DFT-PBEsol gives cubic double perovskite Ba2YNbO6 (+2.4% biaxial strain parallel to (001)) a strain energy of 15.93 meV per atom and a mean in-plane stress σ∥ (positive = tensile) of 7.065 GPa.